First-principles data

1. Sc₈Ni₂Au (C2/m): r²SCAN magnetic moment per atom 0.00 μB per atom
2. YFeAl₄ (Pmma): r²SCAN stiffness matrix element C44 87.7 GPa, stiffness matrix element C55 66.3 GPa, stiffness matrix element C66 94.3 GPa
3. KSrCrBr6 (P-31c): r²SCAN+U+rVV10 shifted to the HSE06 gap n(E ⊥ c) at 589 nm 1.89, refractive index n in the crystallographic c direction at λ = 589 nm 1.87
4. VMnRu₂ (P4/mmm): r²SCAN σ_abs/V for a small spherical nanoparticle in water at λ = 400–700 nm 7.5 μm²/μm³, σ_abs/V for a small spherical nanoparticle in water at λ = 700–1350 nm 2.5 μm²/μm³
5. CaIr₂GaSi (P4/nmm): r²SCAN real part of the dielectric function at 633 nm 0.17, imaginary part of the dielectric function at 633 nm 21
6. HfTiNb₂ (F4̄3m): r²SCAN m(Hf) 0.22 Bohr magnetons, m(Ti) 1.12 Bohr magnetons
7. VAs (P6̄m2): r²SCAN heat of formation -0.51 eV/atom
8. Mg₃Ti₂Al₁₈ (Fd3̄m): r²SCAN average Bader volume of Mg 7.3 Å^3, average Bader volume of Ti 11.4 Å^3, average Bader volume of Al 19.4 Å^3